compound, case, theory, ground-state Bader charge of C [e], "QTAIM charge of C in the presence of the core hole, including the hole's charge [e]", Bader electrons gained by the adsorbate upon core-hole creation (overestimates the charge transfer), range (max − min) of C 1s shifts over like atoms in the initial-state approximation [eV]
"silanol-terminated SiO₂ (α-cristobalite, (101) face) with 4.9 single ≡Si–OH sites per nm²", "C atom (bonded to 3 H and C; one of 2 alike) of intact adsorbed AlMe2(OiPr), at a coverage of 0.61/nm²", r²SCAN on r²SCAN+rVV10 geometries, 0.06, -1.12, 0.05, 0.22